{"compound": "Na₂NiS₂", "space_group": "Ibam, no. 72", "method": "HSE06", "calculated bandgap [eV]": 2.1}
{"compound": "LuHf2TaO8", "space_group": "Cmc21", "method": "r²SCAN", "E_form [eV per atom]": -3.6}
{"compound": "ScOCl", "space_group": "R3̄m, no. 166", "method": "r2SCAN+rVV10", "volume [Å^3/atom]": 16}
{"compound": "Cs₂ZnS₂", "space_group": "Ibam, no. 72", "method": "HSE06", "calculated smallest direct gap [eV]": 3.76}
{"compound": "ScIn₅", "space_group": "Fmmm, no. 69", "method": "r²SCAN", "compression modulus [GPa]": 55}
{"compound": "Mg2NiH4", "space_group": "C2/m", "method": "r²SCAN", "total magnetic moment per atom [μB per atom]": 0.0}
{"compound": "ThMnSi", "space_group": "Pnma, no. 62", "method": "PBEsol with spin-orbit coupling in second variation", "magnetocrystalline anisotropy constant K (PBEsol) [MJ/m³]": 2.81, "E_MCA per magnetic atom (PBEsol) [meV]": 1.083, "orbital magnetic moment of the most magnetic atom (PBEsol) [Bohr magnetons]": -0.015}
{"compound": "RbFeAs", "space_group": "P4/nmm, no. 129", "method": "r²SCAN", "maximum local magnetic moment [Bohr magnetons]": 3.01, "saturation magnetisation μ_0M_s [T]": 0.00, "abs(P(E_F)) [%]": 0.0, "energy advantage of parallel spin alignment over the best alternative arrangement [meV per magnetic atom]": -270}